Simulation summary

- AlBeInS4 (I-4, tetragonal): r2SCAN+rVV10 electron effective mass m* 0.29 m0